Compound  Space group  Case  Functional  Remark  Result
Se3S5  P1  -  TASK  doubtful  effective mass of electrons 0.84 m₀
hexagonal Cu5Al  P-62m  (10-10) face, thickness t = 15.3 Å  PET-OMAD-S (machine-learned potential)  -  surface energy γ 1.86 J/m2